Relaxed structures from a DFT study of these cases:
- tetrakis(tert-butoxo)hafnium adsorbed on TiN(111), with a full layer of O in the places of the next N, and H on one O in three
- the reaction O-H* + Hf(OtBu)4 → O-Hf(OtBu)3* + tBuOH (Hf(OtBu)4 = tetrakis(tert-butoxo)hafnium) on TiN(111), with a full layer of O in the places of the next N, and H on one O in three

They can include metastable forms and reference structures, such as a clean host or a free molecule. Learned potentials proposed many of the starting structures, and made any amorphous part.

A slab (C16H43HfN63O46Ti84), relaxed in r2SCAN+rVV10 with the first 84 atoms held:
253
Lattice="13.6884 0 0 -6.8442 11.8545 0 0 0 32.5" pbc="T T F"
O 4.563 0 6
O 1.63 0.564 6
O 12.385 1.129 6
O 9.452 1.694 6
O 6.518 2.258 6
O 3.585 2.822 6
O 0.652 3.387 6
O -2.281 3.952 6
O 8.474 4.516 6
O 5.541 5.08 6
O 2.607 5.645 6
O -0.326 6.21 6
O -3.259 6.774 6
O 7.496 7.338 6
O 4.563 7.903 6
O 1.63 8.468 6
O -1.304 9.032 6
O -4.237 9.596 6
O 6.518 10.161 6
O 3.585 10.726 6
O 0.652 11.29 6
Ti 9.126 0 6.95
Ti 6.192 0.564 6.95
Ti 3.259 1.129 6.95
Ti 0.326 1.694 6.95
Ti 11.081 2.258 6.95
Ti 8.148 2.822 6.95
Ti 5.215 3.387 6.95
Ti 2.281 3.952 6.95
Ti -0.652 4.516 6.95
Ti 10.103 5.08 6.95
Ti 7.17 5.645 6.95
Ti 4.237 6.21 6.95
Ti 1.304 6.774 6.95
Ti -1.63 7.338 6.95
Ti -4.563 7.903 6.95
Ti 6.192 8.468 6.95
Ti 3.259 9.032 6.95
Ti 0.326 9.596 6.95
Ti -2.607 10.161 6.95
Ti -5.541 10.726 6.95
Ti 5.215 11.29 6.95
N 0 0 8.17
N 10.755 0.564 8.17
N 7.822 1.129 8.17
N 4.889 1.694 8.17
N 1.956 2.258 8.17
N -0.978 2.822 8.17
N 9.778 3.387 8.17
N 6.844 3.952 8.17
N 3.911 4.516 8.17
N 0.978 5.08 8.17
N -1.956 5.645 8.17
N 8.8 6.21 8.17
N 5.866 6.774 8.17
N 2.933 7.338 8.17
N 0 7.903 8.17
N -2.933 8.468 8.17
N 7.822 9.032 8.17
N 4.889 9.596 8.17
N 1.956 10.161 8.17
N -0.978 10.726 8.17
N -3.911 11.29 8.17
Ti 4.563 0 9.389
Ti 1.63 0.564 9.389
Ti 12.385 1.129 9.389
Ti 9.452 1.694 9.389
Ti 6.518 2.258 9.389
Ti 3.585 2.822 9.389
Ti 0.652 3.387 9.389
Ti -2.281 3.952 9.389
Ti 8.474 4.516 9.389
Ti 5.541 5.08 9.389
Ti 2.607 5.645 9.389
Ti -0.326 6.21 9.389
Ti -3.259 6.774 9.389
Ti 7.496 7.338 9.389
Ti 4.563 7.903 9.389
Ti 1.63 8.468 9.389
Ti -1.304 9.032 9.389
Ti -4.237 9.596 9.389
Ti 6.518 10.161 9.389
Ti 3.585 10.726 9.389
Ti 0.652 11.29 9.389
N 9.128 0.004 10.615
N 6.193 0.568 10.613
N 3.258 1.125 10.615
N 0.323 1.697 10.612
N 11.083 2.26 10.612
N 8.147 2.818 10.616
N 5.214 3.389 10.61
N 2.284 3.95 10.612
N -0.654 4.514 10.608
N 10.1 5.083 10.614
N 7.173 5.647 10.614
N 4.235 6.205 10.611
N 1.299 6.777 10.613
N -1.624 7.342 10.612
N 9.125 7.899 10.612
N 6.188 8.471 10.612
N 3.261 9.032 10.615
N 0.325 9.599 10.612
N -2.61 10.163 10.612
N -5.537 10.726 10.611
N 5.216 11.29 10.614
Ti 0.013 0.003 11.84
Ti 10.754 0.569 11.84
Ti 7.818 1.121 11.837
Ti 4.887 1.698 11.839
Ti 1.954 2.251 11.824
Ti 9.774 3.385 11.834
Ti 6.849 3.948 11.837
Ti 0.974 5.076 11.831
Ti -1.954 5.654 11.829
Ti 5.863 6.78 11.831
Ti 2.934 7.341 11.833
Ti 0.004 7.911 11.845
Ti -2.934 8.469 11.835
Ti 7.818 9.028 11.833
Ti 4.888 9.607 11.844
Ti 1.957 10.165 11.838
Ti -0.979 10.73 11.84
Ti -0.974 2.824 11.853
Ti 3.909 4.51 11.854
Ti 8.799 6.206 11.853
Ti -3.912 11.293 11.851
N 2.614 5.646 13.049
N 1.631 0.569 13.072
N 12.38 1.143 13.059
N 9.453 1.699 13.078
N 6.52 2.263 13.073
N 3.588 2.825 13.06
N 0.655 3.381 13.06
N -2.273 3.942 13.061
N 8.476 4.529 13.067
N 5.529 5.074 13.064
N -0.324 6.213 13.065
N -3.271 6.772 13.065
N 7.504 7.329 13.066
N 4.562 7.904 13.072
N 1.615 8.462 13.069
N -1.294 9.023 13.069
N -4.234 9.611 13.065
N 6.502 10.152 13.062
N 3.594 10.716 13.069
N 0.659 11.311 13.068
N -2.291 11.848 13.06
Ti 6.118 0.556 14.24
Ti 3.293 1.167 14.21
Ti 0.298 1.672 14.243
Ti 8.167 2.903 14.246
Ti 2.267 3.985 14.218
Ti 10.164 5.03 14.237
Ti 7.093 5.621 14.245
Ti 1.355 6.711 14.25
Ti -1.702 7.308 14.243
Ti -4.547 7.984 14.247
Ti 6.246 8.408 14.247
Ti 3.181 9 14.246
Ti 0.344 9.685 14.246
Ti -5.618 10.705 14.232
Ti 5.232 11.365 14.244
Ti 2.348 11.81 14.25
Ti 11.076 2.26 14.318
Ti 5.229 3.375 14.302
Ti -0.642 4.539 14.262
Ti 4.24 6.224 14.285
Ti -2.546 10.106 14.254
O 0.003 0 15.26
O 10.761 0.569 15.274
O 4.884 1.702 15.262
O -0.955 2.839 15.322
O 9.78 3.391 15.274
O 6.842 3.95 15.272
O 3.888 4.518 15.314
O 0.979 5.07 15.264
O -1.946 5.643 15.265
O 5.858 6.774 15.276
O 2.926 7.333 15.264
O -2.931 8.464 15.272
O 7.819 9.031 15.257
O 1.959 10.163 15.269
O -0.981 10.733 15.27
O 7.826 1.133 15.38
O 8.8 6.21 15.38
O 0.003 7.909 15.381
O 4.888 9.597 15.385
O -3.924 11.284 15.383
O 1.978 2.23 15.485
H 7.811 1.138 16.343
H 8.799 6.207 16.342
H 0.014 7.934 16.343
H 4.885 9.609 16.348
H -3.96 11.265 16.348
H -0.41 3.163 16.747
H 3.337 4.449 16.708
H 7.045 10.296 17.09
H 5.983 0.411 17.196
H -2.36 4.391 17.195
H -0.472 5.919 17.231
H 4.147 6.689 17.312
H 12.265 0.397 17.352
H 5.603 4.681 17.38
Hf 2.039 2.248 17.477
O 0.104 3.324 17.615
H -2.592 10.704 17.626
O 2.955 4.263 17.654
O 1.061 0.728 18.118
O 3.728 1.523 18.075
C 6 0.738 18.235
C -2.133 4.052 18.206
C -0.203 5.64 18.249
C 7.197 10.29 18.166
H 6.385 1.758 18.287
H 11.237 3.014 18.304
C 3.749 6.463 18.301
H 2.718 6.816 18.343
C 12.408 0.293 18.429
C 5.26 4.477 18.395
H 0.878 5.728 18.359
H -5.482 9.922 18.36
C -0.651 4.21 18.508
H 5.307 3.405 18.566
C 3.839 4.974 18.598
H 6.494 9.588 18.624
C -2.755 11.063 18.646
C -6.703 11.689 18.736
H 6.667 0.08 18.798
C 4.583 0.645 18.799
H 4.839 11.425 18.814
H 12.203 1.255 18.897
H 10.982 4.659 18.909
H -0.697 6.318 18.95
H -3.812 11.002 18.898
H 4.336 7.01 19.042
H 5.93 4.984 19.094
H -2.199 10.395 19.308
C -0.329 3.762 19.924
C 3.321 4.663 19.989
H -0.752 2.78 20.127
H 3.244 3.583 20.144
H 0.75 3.715 20.087
H 2.348 5.125 20.155
C -6.439 11.696 20.24
C 4.555 1.051 20.271
H 4.938 2.065 20.398
H -5.431 11.335 20.454
H 0.308 0.852 20.642
H -0.741 4.471 20.645
H 3.532 1.01 20.654
H 4.013 5.054 20.736
H 6.538 11.049 20.757
H 5.174 0.378 20.867

A slab (C16H43HfN63O46Ti84), relaxed in r2SCAN+rVV10 with the first 84 atoms held:
253
Lattice="13.6884 0 0 -6.8442 11.8545 0 0 0 32.5" pbc="T T F"
O 4.563 0 6
O 1.63 0.564 6
O 12.385 1.129 6
O 9.452 1.694 6
O 6.518 2.258 6
O 3.585 2.822 6
O 0.652 3.387 6
O -2.281 3.952 6
O 8.474 4.516 6
O 5.541 5.08 6
O 2.607 5.645 6
O -0.326 6.21 6
O -3.259 6.774 6
O 7.496 7.338 6
O 4.563 7.903 6
O 1.63 8.468 6
O -1.304 9.032 6
O -4.237 9.596 6
O 6.518 10.161 6
O 3.585 10.726 6
O 0.652 11.29 6
Ti 9.126 0 6.95
Ti 6.192 0.564 6.95
Ti 3.259 1.129 6.95
Ti 0.326 1.694 6.95
Ti 11.081 2.258 6.95
Ti 8.148 2.822 6.95
Ti 5.215 3.387 6.95
Ti 2.281 3.952 6.95
Ti -0.652 4.516 6.95
Ti 10.103 5.08 6.95
Ti 7.17 5.645 6.95
Ti 4.237 6.21 6.95
Ti 1.304 6.774 6.95
Ti -1.63 7.338 6.95
Ti -4.563 7.903 6.95
Ti 6.192 8.468 6.95
Ti 3.259 9.032 6.95
Ti 0.326 9.596 6.95
Ti -2.607 10.161 6.95
Ti -5.541 10.726 6.95
Ti 5.215 11.29 6.95
N 0 0 8.17
N 10.755 0.564 8.17
N 7.822 1.129 8.17
N 4.889 1.694 8.17
N 1.956 2.258 8.17
N -0.978 2.822 8.17
N 9.778 3.387 8.17
N 6.844 3.952 8.17
N 3.911 4.516 8.17
N 0.978 5.08 8.17
N -1.956 5.645 8.17
N 8.8 6.21 8.17
N 5.866 6.774 8.17
N 2.933 7.338 8.17
N 0 7.903 8.17
N -2.933 8.468 8.17
N 7.822 9.032 8.17
N 4.889 9.596 8.17
N 1.956 10.161 8.17
N -0.978 10.726 8.17
N -3.911 11.29 8.17
Ti 4.563 0 9.389
Ti 1.63 0.564 9.389
Ti 12.385 1.129 9.389
Ti 9.452 1.694 9.389
Ti 6.518 2.258 9.389
Ti 3.585 2.822 9.389
Ti 0.652 3.387 9.389
Ti -2.281 3.952 9.389
Ti 8.474 4.516 9.389
Ti 5.541 5.08 9.389
Ti 2.607 5.645 9.389
Ti -0.326 6.21 9.389
Ti -3.259 6.774 9.389
Ti 7.496 7.338 9.389
Ti 4.563 7.903 9.389
Ti 1.63 8.468 9.389
Ti -1.304 9.032 9.389
Ti -4.237 9.596 9.389
Ti 6.518 10.161 9.389
Ti 3.585 10.726 9.389
Ti 0.652 11.29 9.389
N 9.123 0.003 10.614
N 6.197 0.567 10.613
N 3.259 1.126 10.612
N 0.322 1.698 10.611
N 11.084 2.26 10.613
N 8.147 2.819 10.613
N 5.212 3.392 10.611
N 2.285 3.954 10.612
N -0.652 4.513 10.613
N 10.101 5.083 10.614
N 7.173 5.647 10.612
N 4.236 6.207 10.615
N 1.3 6.777 10.612
N -1.625 7.341 10.613
N 9.125 7.898 10.612
N 6.188 8.471 10.613
N 3.262 9.034 10.613
N 0.326 9.593 10.613
N -2.61 10.164 10.61
N -5.537 10.728 10.61
N 5.213 11.286 10.614
Ti 0 0.002 11.831
Ti 10.755 0.566 11.836
Ti 4.889 1.697 11.832
Ti 1.955 2.259 11.832
Ti 9.777 3.388 11.835
Ti 6.844 3.953 11.835
Ti 0.979 5.082 11.836
Ti -1.956 5.647 11.836
Ti 5.867 6.775 11.835
Ti 2.933 7.339 11.837
Ti -2.933 8.469 11.832
Ti 7.822 9.033 11.832
Ti 1.955 10.162 11.835
Ti -0.979 10.726 11.832
Ti -3.911 11.291 11.848
Ti 7.822 1.13 11.851
Ti -0.978 2.824 11.85
Ti 3.911 4.518 11.852
Ti 8.798 6.211 11.851
Ti 0.001 7.903 11.852
Ti 4.887 9.598 11.851
N 1.64 0.557 13.063
N 12.387 1.141 13.066
N 9.439 1.691 13.07
N 6.528 2.254 13.066
N 3.587 2.834 13.066
N 0.64 3.385 13.067
N -2.272 3.944 13.069
N 8.476 4.529 13.069
N 5.529 5.079 13.07
N 2.617 5.638 13.07
N -0.323 6.222 13.071
N -3.27 6.77 13.066
N 7.504 7.331 13.065
N 4.564 7.915 13.068
N 1.617 8.465 13.071
N -1.295 9.023 13.065
N -4.235 9.61 13.063
N 6.507 10.159 13.064
N 3.593 10.718 13.07
N 0.655 11.303 13.065
N -2.294 11.852 13.063
Ti 6.117 0.544 14.239
Ti 3.275 1.205 14.247
Ti 0.385 1.643 14.24
Ti 2.206 3.927 14.248
Ti -4.546 7.98 14.238
Ti 6.253 8.416 14.246
Ti 0.339 9.678 14.247
Ti -2.55 10.109 14.247
Ti -5.616 10.704 14.245
Ti 11.005 2.233 14.252
Ti 8.162 2.904 14.254
Ti 5.275 3.335 14.251
Ti -0.637 4.596 14.254
Ti 10.164 5.028 14.252
Ti 7.094 5.623 14.252
Ti 4.251 6.291 14.254
Ti 1.364 6.721 14.255
Ti -1.707 7.313 14.251
Ti 3.18 9.008 14.254
Ti 5.232 11.371 14.25
Ti 2.342 11.803 14.252
O 0.003 0.001 15.269
O 10.756 0.565 15.27
O 4.887 1.693 15.27
O 1.957 2.255 15.26
O 9.778 3.388 15.27
O 6.843 3.953 15.27
O 0.98 5.077 15.275
O -1.955 5.647 15.27
O 5.869 6.779 15.274
O 2.934 7.34 15.274
O -2.935 8.471 15.27
O 7.824 9.037 15.258
O 1.951 10.163 15.274
O -0.982 10.728 15.259
O 7.818 1.132 15.377
O -0.976 2.818 15.379
O 3.913 4.516 15.379
O 8.802 6.214 15.379
O -0.003 7.905 15.379
O 4.889 9.6 15.377
O -3.913 11.289 15.387
H 7.785 1.112 16.34
H -0.944 2.792 16.342
H 3.898 4.486 16.342
H 8.805 6.25 16.342
H -0.021 7.937 16.342
H 4.923 9.601 16.34
H -3.918 11.278 16.352
H 6.078 0.149 17.42
H 0.815 1.777 17.449
H 3.188 2.671 17.399
H 8.817 8.267 17.407
H -1.246 9.513 17.416
H 6.883 9.921 17.369
H 2.602 4.235 18.023
H 0.237 3.339 18.082
H 7.732 7.043 18.114
H 5.815 8.693 18.099
H 0.384 9.2 18.064
H 0.867 11.683 18.063
C 6.667 0.024 18.33
C 2.978 3.245 18.303
C 8.426 7.858 18.34
C -0.657 9.411 18.329
C 6.523 9.502 18.31
C 0.628 2.354 18.356
H 6.614 0.942 18.919
H 3.901 3.361 18.876
H 9.256 7.466 18.933
H -1.052 8.579 18.917
H 6.012 10.284 18.876
H -0.114 1.832 18.964
C 1.931 2.512 19.14
C 7.706 8.963 19.113
C -0.735 10.706 19.137
O -5.072 10.022 19.312
O 2.428 1.225 19.434
O -2.092 10.972 19.413
Hf -3.872 11.339 20.032
H 1.296 4.248 20.277
H 1.065 10.355 20.297
H 6.54 7.63 20.368
C 1.682 3.242 20.456
C 7.246 8.456 20.476
C 0.005 10.56 20.463
H 2.613 3.322 21.021
H 6.758 9.26 21.03
H -0.422 9.74 21.042
H -0.085 11.479 21.046
H 0.957 2.693 21.059
H 8.103 8.108 21.057
O -3.918 11.271 21.943
H 4.687 0.796 23.34
H 2.283 1.55 23.344
H -1.77 10.924 23.426
C -3.884 11.355 23.352
H 0.98 0.355 23.451
H -3.624 9.224 23.576
H -5.313 9.753 23.575
C 1.991 0.596 23.786
C -2.459 11.695 23.775
C -4.308 10.003 23.917
H 1.981 0.702 24.872
H -2.378 11.768 24.862
H -4.303 10.016 25.009

A slab (C16H43HfN63O46Ti84), relaxed in r2SCAN+rVV10 with the first 84 atoms held:
253
Lattice="13.6884 0 0 -6.8442 11.8545 0 0 0 32.5" pbc="T T F"
O 4.563 0 6
O 1.63 0.564 6
O 12.385 1.129 6
O 9.452 1.694 6
O 6.518 2.258 6
O 3.585 2.822 6
O 0.652 3.387 6
O -2.281 3.952 6
O 8.474 4.516 6
O 5.541 5.08 6
O 2.607 5.645 6
O -0.326 6.21 6
O -3.259 6.774 6
O 7.496 7.338 6
O 4.563 7.903 6
O 1.63 8.468 6
O -1.304 9.032 6
O -4.237 9.596 6
O 6.518 10.161 6
O 3.585 10.726 6
O 0.652 11.29 6
Ti 9.126 0 6.95
Ti 6.192 0.564 6.95
Ti 3.259 1.129 6.95
Ti 0.326 1.694 6.95
Ti 11.081 2.258 6.95
Ti 8.148 2.822 6.95
Ti 5.215 3.387 6.95
Ti 2.281 3.952 6.95
Ti -0.652 4.516 6.95
Ti 10.103 5.08 6.95
Ti 7.17 5.645 6.95
Ti 4.237 6.21 6.95
Ti 1.304 6.774 6.95
Ti -1.63 7.338 6.95
Ti -4.563 7.903 6.95
Ti 6.192 8.468 6.95
Ti 3.259 9.032 6.95
Ti 0.326 9.596 6.95
Ti -2.607 10.161 6.95
Ti -5.541 10.726 6.95
Ti 5.215 11.29 6.95
N 0 0 8.17
N 10.755 0.564 8.17
N 7.822 1.129 8.17
N 4.889 1.694 8.17
N 1.956 2.258 8.17
N -0.978 2.822 8.17
N 9.778 3.387 8.17
N 6.844 3.952 8.17
N 3.911 4.516 8.17
N 0.978 5.08 8.17
N -1.956 5.645 8.17
N 8.8 6.21 8.17
N 5.866 6.774 8.17
N 2.933 7.338 8.17
N 0 7.903 8.17
N -2.933 8.468 8.17
N 7.822 9.032 8.17
N 4.889 9.596 8.17
N 1.956 10.161 8.17
N -0.978 10.726 8.17
N -3.911 11.29 8.17
Ti 4.563 0 9.389
Ti 1.63 0.564 9.389
Ti 12.385 1.129 9.389
Ti 9.452 1.694 9.389
Ti 6.518 2.258 9.389
Ti 3.585 2.822 9.389
Ti 0.652 3.387 9.389
Ti -2.281 3.952 9.389
Ti 8.474 4.516 9.389
Ti 5.541 5.08 9.389
Ti 2.607 5.645 9.389
Ti -0.326 6.21 9.389
Ti -3.259 6.774 9.389
Ti 7.496 7.338 9.389
Ti 4.563 7.903 9.389
Ti 1.63 8.468 9.389
Ti -1.304 9.032 9.389
Ti -4.237 9.596 9.389
Ti 6.518 10.161 9.389
Ti 3.585 10.726 9.389
Ti 0.652 11.29 9.389
N 9.119 0.004 10.616
N 6.192 0.57 10.613
N 3.258 1.126 10.615
N 0.323 1.696 10.608
N 11.083 2.26 10.611
N 8.15 2.823 10.615
N 5.212 3.391 10.616
N 2.285 3.955 10.614
N -0.654 4.515 10.611
N 10.102 5.085 10.617
N 7.171 5.646 10.614
N 4.239 6.204 10.612
N 1.301 6.776 10.611
N -1.627 7.34 10.609
N 9.125 7.898 10.614
N 6.189 8.469 10.613
N 3.262 9.032 10.614
N 0.325 9.595 10.609
N -2.607 10.161 10.613
N -5.535 10.725 10.611
N 5.213 11.287 10.612
Ti 10.748 0.566 11.831
Ti 7.812 1.138 11.843
Ti 4.89 1.696 11.84
Ti 1.955 2.26 11.832
Ti 9.775 3.386 11.84
Ti 6.842 3.952 11.843
Ti 0.979 5.083 11.821
Ti -1.951 5.651 11.839
Ti 8.794 6.205 11.848
Ti 5.868 6.774 11.839
Ti 2.935 7.326 11.836
Ti 0 7.903 11.848
Ti -2.937 8.464 11.836
Ti 7.822 9.031 11.836
Ti 4.885 9.599 11.85
Ti 1.958 10.167 11.832
Ti -0.973 10.731 11.831
Ti -3.905 11.288 11.844
Ti -6.839 11.849 11.823
Ti -0.975 2.828 11.854
Ti 3.903 4.519 11.859
N 0.643 3.39 13.049
N 1.621 8.471 13.047
N 4.549 0 13.068
N 1.635 0.561 13.063
N 12.38 1.139 13.053
N 9.453 1.693 13.077
N 6.528 2.253 13.075
N 3.585 2.838 13.067
N 11.406 3.939 13.057
N 8.479 4.533 13.074
N 5.525 5.077 13.076
N 2.604 5.642 13.07
N -0.328 6.207 13.064
N -3.255 6.775 13.076
N 7.511 7.329 13.071
N 4.566 7.914 13.067
N -1.295 9.023 13.058
N -4.234 9.611 13.065
N 6.508 10.155 13.062
N 3.593 10.718 13.066
N 0.654 11.297 13.071
Ti 6.117 0.539 14.247
Ti 0.343 1.674 14.243
Ti 8.17 2.902 14.247
Ti 2.225 3.921 14.213
Ti -0.688 4.522 14.238
Ti 1.321 6.79 14.215
Ti 6.256 8.415 14.248
Ti 3.183 9 14.243
Ti -2.543 10.111 14.241
Ti -5.617 10.703 14.241
Ti 5.228 11.368 14.233
Ti 2.341 11.805 14.244
Ti 3.26 1.217 14.253
Ti 11.066 2.254 14.312
Ti 5.277 3.338 14.265
Ti 10.175 5.043 14.251
Ti 7.094 5.62 14.255
Ti 4.244 6.291 14.253
Ti -1.643 7.336 14.29
Ti -4.539 7.983 14.25
Ti 0.321 9.62 14.275
O 0 0.004 15.257
O 10.758 0.562 15.271
O 4.879 1.692 15.278
O 1.944 2.264 15.256
O -0.962 2.811 15.298
O 9.785 3.389 15.272
O 6.846 3.954 15.282
O -1.937 5.651 15.291
O 5.863 6.777 15.273
O 2.927 7.333 15.266
O 0.014 7.913 15.297
O -2.927 8.466 15.271
O 7.825 9.037 15.268
O 1.956 10.158 15.265
O -0.974 10.729 15.266
O 7.821 1.132 15.386
O 3.878 4.518 15.378
O 8.805 6.211 15.389
O 4.89 9.6 15.379
O -3.906 11.289 15.378
O 0.927 5.093 15.498
H 7.819 1.157 16.348
H 3.727 4.555 16.335
H 4.909 9.612 16.342
H -3.876 11.27 16.34
H 8.826 6.208 16.352
H -0.298 2.831 16.635
H 0.541 7.681 16.628
H 1.205 0.497 17.126
H 12.509 0.778 17.231
H 0.628 10.034 17.197
H 2.87 9.049 17.31
H 10.944 4.374 17.374
H 5.338 5.003 17.411
H -2.383 6.948 17.371
O 0.231 3.043 17.49
Hf 0.806 5.14 17.526
O 0.923 7.302 17.517
H 4.264 2.826 17.945
H 2.323 1.58 17.971
H 4.565 6.485 17.974
H -0.731 9.268 18.029
C 1.408 1 18.07
C 0.312 9.569 18.129
O 2.599 4.838 18.19
C 12.616 1.143 18.253
C 4.923 5.505 18.288
C 2.667 8.756 18.339
C 0.233 1.903 18.421
C 10.775 4.467 18.448
H 11.754 1.762 18.493
C -2.532 6.93 18.451
C 1.199 8.383 18.477
H 9.711 4.652 18.617
H 3.303 7.913 18.606
O -0.707 5.38 18.702
H -3.594 7.089 18.66
H 1.538 0.249 18.854
H 12.62 0.28 18.923
H 11.026 3.52 18.925
H -1.983 7.761 18.892
H 0.383 10.312 18.927
C 4.205 3.218 18.964
C 3.81 4.691 18.953
C -2.074 5.596 19.036
H 5.745 5.644 18.993
H 2.898 9.595 19.001
H 5.19 3.107 19.423
H 3.493 2.619 19.533
C 0.369 2.481 19.818
H 1.292 3.059 19.907
C 0.892 7.863 19.869
H -0.47 3.135 20.049
H -0.175 7.701 19.999
H 1.403 6.92 20.064
C 3.56 5.192 20.37
H 3.421 6.273 20.381
H 0.404 1.671 20.548
C -2.2 5.606 20.558
H 1.231 8.592 20.608
H 2.671 4.72 20.794
H -3.24 5.759 20.851
H -1.862 4.657 20.977
H 4.412 4.954 21.009
H -1.599 6.405 20.994
